Computed values

Crystal	System	Theory	Remark	Common logarithm of the uptake rate on bare Si normalized to that on Al₂O₃ at 400 °C	Common logarithm of the uptake rate on bare Si normalized to that on Al₂O₃ at 500 °C	Common logarithm of the uptake rate on bare Si normalized to that on Al₂O₃ at 600 °C
clean p(2×2)-reconstructed Si(100) surface with asymmetric dimers compared with amorphous Al₂O₃ bearing 7.2 OH groups per nm²	initial uptake of GeCl4 with no inhibitor, precursor pressure at the surface 10 Pa	transition-state theory on r2SCAN+rVV10 (no better than guessing on published processes)	this method missed its lab check on sticking probabilities; first steps on ideal surfaces, not a film's selectivity; one patch of a glass that a learned potential made; the slab has a lower form; this approach missed its lab check on selectivity; uptake on bare Si may be too low	-1.1	-0.9	-0.6